| compound | case | theory | remark | result |
|---|---|---|---|---|
| Ta2Si on β-Ga2O3(100) | - | r2SCAN with HSE06 band edges | this method failed its lab check | n-type barrier height 0.35 eV; p-type barrier height 3.83 eV |
| YAg(110)/SrZrN2(10-14) contact | - | r2SCAN+rVV10 with HSE06 band edges | this method failed a lab check: a barrier's change between two metals on one substrate | n-type barrier height -0.32 eV; p-type barrier height 1.46 eV |
| Ta2Si on InAlP2(001) | - | r2SCAN with HSE06 band edges | this method failed its lab check | n-type barrier height 1.01 eV; p-type barrier height 1.22 eV |
| Ag(111)/Ca2Ta2O7(110) contact | - | r2SCAN+rVV10 with HSE06 band edges | this method failed a lab check: a barrier's change between two metals on one substrate | n-type barrier height 1.64 eV; p-type barrier height 2.07 eV |
| Y3Ge4(001)/InPO4(011) contact | - | r2SCAN+rVV10 with HSE06 band edges | this method failed a lab check: a barrier's change between two metals on one substrate | n-type barrier height 0.92 eV; p-type barrier height 3.61 eV |
| a-AlLaO3/GaN heterojunction | - | r2SCAN with hybrid band edges | a learned potential made the glass; this method failed a lab check: barrier for electrons | conduction band offset (barrier for electrons) 2.092 eV |
| MoSi2 on GaAs(110) | - | r2SCAN with HSE06 band edges | this method failed a lab check: a barrier's change between two contacts on one III–V crystal; this method failed a lab check: a barrier's change between two nitrides or other such compounds on Si or Ge | n-type barrier height 0.56 eV; p-type barrier height 0.67 eV |
| BeCo/β-Ga2O3(010) Schottky junction | - | r2SCAN with HSE06 band edges | this method failed its lab check | n-type barrier height 0.00 eV; p-type barrier height 4.19 eV |
| CoSi2/CdS(000-1) Schottky junction | - | r2SCAN with HSE06 band edges | this method failed a lab check: a barrier's change between two contacts on one III–V crystal; this method failed a lab check: a barrier's change between two nitrides or other such compounds on Si or Ge | n-type barrier height 0.54 eV; p-type barrier height 1.62 eV |
| TaSi2 on CdS(0001) | - | r2SCAN with HSE06 band edges | this method failed a lab check: a barrier's change between two contacts on one III–V crystal; this method failed a lab check: a barrier's change between two nitrides or other such compounds on Si or Ge | n-type barrier height 0.03 eV; p-type barrier height 2.13 eV |
| OsB2/4H-SiC(000-1) Schottky junction | - | r2SCAN with HSE06 band edges | this method failed its lab check | n-type barrier height 1.27 eV; p-type barrier height 1.87 eV |
| interface between Sn(100) and MgF2(100) (rutile structure) | - | r2SCAN+rVV10 with HSE06 band edges | - | n-type barrier height 2.17 eV |
| Tl(0001)–1L-MoTe2 interface | - | r2SCAN+rVV10 with HSE06 band edges | this method failed a lab check: a barrier's change between two contacts, against spectra | n-type barrier height 0.404 eV; p-type barrier height 0.972 eV |
| Y3Si5/diamond(111) Schottky junction | - | r2SCAN with HSE06 band edges | this method failed its lab check | n-type barrier height 4.01 eV; p-type barrier height 1.29 eV |
| Os(0001) on SiO2(0001) (quartz structure) | - | r2SCAN+rVV10 with HSE06 band edges | - | n-type barrier height 3.26 eV |
| TiW(100) [bcc (100)]/MgO(100) contact | - | r2SCAN+rVV10 with HSE06 band edges | this method failed a lab check: a barrier's change between two metals on one substrate | n-type barrier height 1.94 eV; p-type barrier height 4.75 eV |
| ZrS(001)/V2O5(001) contact | - | r2SCAN+rVV10 with HSE06 band edges | this method failed a lab check: a barrier's change between two metals on one substrate | n-type barrier height 0.33 eV; p-type barrier height 2.50 eV |
| Fe/BAs(001) Schottky junction | - | r2SCAN with HSE06 band edges | this method failed a lab check: a barrier's change between two contacts on one III–V crystal; this method failed a lab check: a barrier's change between two nitrides or other such compounds on Si or Ge | n-type barrier height 1.13 eV; p-type barrier height 0.63 eV |
| VN/3C-SiC(110) Schottky junction | - | r2SCAN with HSE06 band edges | this method failed its lab check | n-type barrier height 0.74 eV; p-type barrier height 1.48 eV |
| TiSe2(0001)/TeO2(101) contact | - | r2SCAN+rVV10 with HSE06 band edges | this method failed a lab check: a barrier's change between two metals on one substrate | n-type barrier height 2.50 eV; p-type barrier height 1.62 eV |
| CuSe2/ZnO(000-1) Schottky junction | - | r2SCAN with HSE06 band edges | this method failed its lab check | n-type barrier height 1.63 eV; p-type barrier height 0.86 eV |
| substitutional Zn on the Ga site at the ZrB2(0001)/GaN(0001) interface | 2.85×10¹⁴ per cm² | r2SCAN | the cell has a built-in field; a lone dopant may differ; an idealized interface; this method failed its lab check on Si and Ge | electron barrier height 1.16 eV; p-type Schottky barrier height 1.19 eV |
| interface between Mo(110) and La2O3(0001) (A-type sesquioxide structure) | - | r2SCAN+rVV10 with HSE06 band edges | - | n-type barrier height 1.07 eV |
| interface between Pd(001) and Y2O3(110) (bixbyite structure) | - | r2SCAN+rVV10 with HSE06 band edges | - | n-type barrier height 2.84 eV |